{"compound": "Au2 Sc1 Si2 Y1", "space_group": "P3m1, no. 156", "method": "HSE06", "calculated band gap [eV]": 0.00}
{"compound": "S3 Se1 V1 Zr1", "space_group": "Pm, no. 6", "system": "under uniaxial strain of +1.5% in the [010] direction, other dimensions fixed", "method": "r2SCAN+rVV10", "calculated band gap [eV]": 0.00}
{"compound": "Ca4RhAg3", "space_group": "R-3m", "method": "LDA", "calculated band gap [eV]": 0.00}
{"compound": "LaAsO3", "space_group": "R3m", "system": "on the lattice of LuAsO3", "method": "PBEsol0+SOC", "calculated band gap [eV]": 5.54}
{"compound": "As6 Cd1 Sb2 Sn4 Zn3", "space_group": "P1, no. 1", "method": "HSE06", "calculated band gap [eV]": 0.39}
{"compound": "In1 Sb1", "space_group": "Cmcm, no. 63", "system": "at 4 GPa", "method": "r2SCAN+D4", "calculated band gap [eV]": 0.00, "observed": "In1 Sb1 (ZnS type, F-43m) at ambient pressure: band gap 0.17 eV (298 K)"}
{"compound": "S3 Se1 W1 Zr1", "space_group": "Pm, no. 6", "system": "under uniaxial strain of +3% in the [001] direction", "method": "r2SCAN+rVV10", "calculated band gap [eV]": 0.00}
{"compound": "Ca1 H2", "space_group": "Fm-3m, no. 225", "system": "+0.5% equibiaxial strain in (001)", "method": "HSE06", "calculated band gap [eV]": 1.11}
{"compound": "C6H10O6", "space_group": "C2, no. 5", "system": "at 6 GPa", "method": "r2SCAN+D3(BJ)", "calculated band gap [eV]": 4.37}
{"compound": "TiSiO4", "space_group": "I41/a", "system": "+4.5% uniaxial strain along [110]", "method": "HSE06", "calculated band gap [eV]": 3.94}
{"compound": "ZnGa2S4", "space_group": "Fd-3m", "method": "GW (G0W0@PBEsol)", "calculated band gap [eV]": 2.26}
{"compound": "TiSn3S7Se", "space_group": "R3m", "system": "-1% uniaxial strain along [0001]", "method": "HSE06", "calculated band gap [eV]": 1.26}
{"compound": "Al1 Bi2 Ga1", "space_group": "Pmm2, no. 25", "system": "-1.5% equibiaxial strain in (001)", "method": "r2SCANh", "calculated band gap [eV]": 0.18}
{"compound": "Ca2 Hf1 S4", "space_group": "Pbam, no. 55", "system": "fixed Sr2HfS4 cell", "method": "HSE06", "calculated band gap [eV]": 2.61}
{"compound": "Ni2 Sn1 U1", "space_group": "Fm-3m, no. 225", "method": "N12", "calculated band gap [eV]": 0.00}
{"compound": "La6SnPb2", "space_group": "Amm2", "method": "PBEsol", "calculated band gap [eV]": 0.00}
{"compound": "S1 Sn1", "space_group": "P2_1/m, no. 11", "system": "-2% equibiaxial strain in (001)", "method": "optB88-vdW", "calculated band gap [eV]": 0.00, "observed": "unstrained S1 Sn1 (Pnma): band gap 1.08 eV (300 K, optical absorption)"}
{"compound": "Nb3 O8 Ti1", "space_group": "Pmmm, no. 47", "method": "r²SCAN", "calculated band gap [eV]": 0.00}
{"compound": "Al5 Co4 Mn1", "space_group": "P4/mmm, no. 123", "system": "under uniaxial strain of -0.75% in the [100] direction", "method": "PBEsol", "calculated band gap [eV]": 0.00}
{"compound": "C1 Te2", "space_group": "Pbcn, no. 60", "method": "GW (G0W0@PBEsol)", "calculated band gap [eV]": 1.63}
{"compound": "WGeO4", "space_group": "Pnna", "system": "+1% biaxial strain in the (001) plane", "method": "HSE06", "calculated band gap [eV]": 2.05}
{"compound": "Ag2O3", "space_group": "Fdd2", "system": "+3.38% shear strain between [010] and [001]", "method": "M06-2X", "calculated band gap [eV]": 4.93}
{"compound": "Ca2 Sc3 Se6", "space_group": "C2/m, no. 12", "system": "fixed Ca2Sc3S6 cell", "method": "HISS", "calculated band gap [eV]": 0.00}
{"compound": "Ga1 Hf4 O8", "space_group": "F-43m, no. 216", "method": "LDA", "calculated band gap [eV]": 0.00}